Calculated properties

According to vdW-DF2, Mg2Nb3O8 in C2/m (remark: doubtful: it includes the strain energy of another functional's geometry) has a formation energy of -2.89 eV per atom.

At the DFT-r2SCAN level, SbAl7As8 in Pmm2 shows a density of 3.924 g/cm³, a mean distance to the nearest neighbour of 2.471 Å, a lattice constant a of 4.043 Å, a lattice constant b of 8.189 Å, a lattice constant c of 11.63 Å and a mean distance from the Sb site to its 4 nearest neighbours of 2.762 Å.

According to DFT-HSE06, AlInPAs in P3m1 (-3% uniaxial strain along [1-100]) has a lattice constant a of 3.991 Å, a lattice constant c of 6.765 Å, a density of 4.319 g/cm³, a mean distance to the nearest neighbour of 2.456 Å, a shortest distance from As to its first shell of neighbours of 2.449 Å and a longest distance from As to its first shell of neighbours of 2.561 Å.

According to GFN1-xTB (tight binding), B7N4P3 in I-4m2 (+1% uniaxial strain along [100]) has a hole mass (harmonic mean over directions) of 0.524 m_e, an energy relative to the unstrained cell of 1.331 meV/atom and a uniaxial stress, positive in tension of 5.098 GPa.

According to r2SCAN+D3(BJ), Sb3Ga3N5As in P3m1 (at 2 GPa) has a calculated band gap of 0.00 eV.

At the DFT-r2SCAN level, Bi2TeO6 in Aea2 shows a volume of 13.5 Å³ per atom.

According to DFT-PBEsol, CdZnSbN3 in Cm (remark: doubtful: two programs disagree under PBEsol) has a refractive index at 589 nm of 2.683 and an extinction coefficient at 193 nm of 1.335.

At the DFT-r2SCAN level, NbCuS3 in C2/m shows a calculated band gap of 0.24 eV.

At the DFT-r2SCAN level, NiCo2Fe5 in R3m (+1.2% biaxial strain in the (0001) plane) shows a lattice constant a of 4.061 Å, a lattice constant c of 19.59 Å, a density of 8.115 g/cm³, a mean distance to the nearest neighbour of 2.425 Å, a shortest distance from Ni to its first shell of neighbours of 2.450 Å and a longest distance from Ni to its first shell of neighbours of 2.490 Å.

At the DFT-PBEsol level, ZnRu4Nb3 in R-3m shows a formation energy of -0.29 eV per atom.

According to BEEF-vdW, In5AgLa in P4/mmm has a volume of 27.4 Å³ per atom.

At the r2SCAN50 level, Ba2GeSe2S2 in P2_1/m shows a calculated band gap of 5.32 eV.